Simulation summary

[r²SCAN] Re diffusion along the Σ9 (221)[1-10] symmetric tilt grain boundary in fcc Ir (remark: this method missed its lab check): energy penalty for substitutional occupancy by Re relative to its most stable state there = 0.00 eV, substitutional rhenium–iridium vacancy pair energy relative to the most stable rhenium state there = 1.33 eV, interstitial or interstitialcy Re defect energy, with the most stable Re state there as zero = 2.81 eV